Formula  Symmetry  Theory  Modulus of rigidity (G) [GPa]  Young's modulus E [GPa]
orthorhombic Ni$_3$ZrGe$_2$  Pnma, no. 62  r2SCAN  52  140